DFT results

MnFe7N2 (#139) was studied in MS-B86bl, where its enthalpy of formation equals 0.02 eV per atom.